Simulation summary

Crystal, Space group, Method, Result
C15H19IN2O4S2, P1, r2SCAN+rVV10, 2p-projected electron count per N site in the occupied bands 3.3; VBM-referenced center of mass of the occupied N 2p partial DOS -5.98 eV; 3p-projected electron count per S site in the occupied bands 2.5; VBM-referenced center of mass of the occupied S 3p partial DOS -5.43 eV; 5p-projected electron count per I site in the occupied bands 5.7; VBM-referenced center of mass of the occupied I 5p partial DOS -0.12 eV
AuPdSb4, P21/c, r2SCAN, DOS at the Fermi level (SOC included) 0.46 per eV per atom
MoWVNb, F-43m, r2SCAN, DOS at the Fermi level (SOC included) 0.76 per eV per atom
Pd4VTa, C2/m, r2SCAN, absolute value of the nuclear quadrupole coupling constant of vanadium 2.90 MHz; frequency of the uppermost V NQR line 0.613 MHz
TlScSeS, R3m, r2SCAN+rVV10, average Bader charge of Tl 0.58 e; average Bader charge of Sc 1.84 e; average Bader charge of Se -1.16 e; average Bader charge of S -1.26 e
Al2ZnPt2, P-3m1, r2SCAN, "bandwidth of hyperbolic dispersion 0.00 eV; mean ε2 over 800–2500 nm (interband only, no Drude term) 15"
BaZrGeO5, C2/c, r2SCAN, ∂Eg/∂p 28.8 meV/GPa; calculated band gap volume deformation potential -3.11 eV; calculated aV (lowest direct gap) -2.74 eV; bulk modulus B 108 GPa
C15H12CdN4O4, P-1, r2SCAN+rVV10, atomic volume 9.9 Å3/atom
Y3CoNi, C2/m, r2SCAN, elastic constant C11 97.5 GPa; elastic constant C12 49.2 GPa; elastic constant C13 36.9 GPa; elastic constant C22 84.3 GPa; elastic constant C23 38.2 GPa; elastic constant C33 81.1 GPa
InIr2Mg3, Cmmm, r2SCAN, bulk resistivity times mean free path along the axis where the product is largest 19.5 ×10⁻¹⁶ Ω m²
InAgMg2, P4/mmm, r2SCAN, real dielectric function ε1(633 nm) -26; imaginary part of the relative permittivity at 633 nm 18
BaTaO2N (barium tantalum oxynitride), P4mm, r2SCAN, ΔE(VB1–VB2) 0.00 eV
LaCdTl, P63/mmc, r2SCAN, elastic constant C11 117 GPa; elastic constant C12 34.8 GPa; elastic constant C13 37.4 GPa; elastic constant C33 56.7 GPa; elastic constant C44 37.2 GPa
K2Tc3Se6, C2/c, r2SCAN, atomic volume 24.6 Å3/atom
Cr4MoSc, F-43m, r2SCAN, average Bader charge of Sc 1.49 e; average Bader charge of Mo -0.24 e; average Bader charge of Cr -0.31 e
FrH2I, Pmmn, r2SCAN+rVV10, n-type DOS effective mass 1.5 m0; CB effective density of states at 300 K 4.8e+19 per cm³; energy separation to the next conduction band 0.09 eV; hole mass 2.1 m0; valence-band density-of-states effective mass 5.6 m0; NV (300 K) 3.3e+20 per cm³